Formula & System & Functional & Remark & net Bader charge of the reacting Zr at the TS [e] & net Bader charge of the reacting N at the TS [e] & net Bader charge of the reacting O at the TS [e] & net Bader charge of the reacting H at the TS [e] \\
\hline
hydroxylated m-HfO₂(001) (7.6 bridging OH nm⁻²) & reaction O-Zr(NMe2)3* + H2O → O-Zr(NMe2)2(OH)* + HNMe2 (co-reactant's ligand exchange; following O-H* + Zr(NMe2)4 → O-Zr(NMe2)3* + HNMe2; the grafted Zr is bonded to two O and one OH of the surface), A_cell = 1.06 nm² & r²SCAN+rVV10 & charges from the smooth valence density & 2.59 & -1.29 & -1.32 & 0.62 \\